At the HSE06 on r²SCAN geometries level, an O atom (bonded to 2 In and 2 Ga; 3.10 Å from the defect) at an O vacancy holding one H (charge -1; as H on metal; the missing O was bonded to 3 In; nearest metals In at 1.6 Å, In at 1.9 Å, In at 2.1 Å, Zn at 3.0 Å and Zn at 3.3 Å) in amorphous InGaZnO4 of low density (4.75 g/cm³) (remark: such values missed their lab check; a learned potential made the glass; it may ionize in a larger cell; metals trap two of the electrons, and in HSE06 such forms are almost never as stable as charge +1) shows a ¹⁷O C_Q of -2.46 MHz.